First-principles data

Within r2SCAN+rVV10, MoSn$_{3}$As$_{6}$ in Cmmm, no. 65 is found to have a magnetic moment of 0.0 μB per atom. FeRhPd$_{6}$ in Fm-3m, no. 225 (double counting: fixed, bands: r2scan, kelvin: 600) was studied in r2SCAN+DMFT at 600 K with a fixed double counting, paramagnetic, where its paramagnet's gap by DMFT equals 0.0 eV, its paramagnet's largest lasting local moment along one axis by DMFT equals 3.14 μB and its largest instantaneous local moment along one axis by DMFT equals 3.24 μB. Within DFT (r2SCAN), Sr$_{2}$Mg$_{3}$O$_{5}$ in C2/m, no. 12 is found to have a theoretical least direct gap of 3.67 eV. TaNb$_{3}$V$_{2}$Se$_{16}$S$_{2}$ in Pm, no. 6 was studied in r2SCAN+rVV10, where its largest atomic moment equals 1.16 μB, its magnetisation equals 0.00 T, its size of the spin polarisation at Fermi level equals 0.00 % and its lead of parallel spins over the best other order equals -15.1 meV per magnetic atom.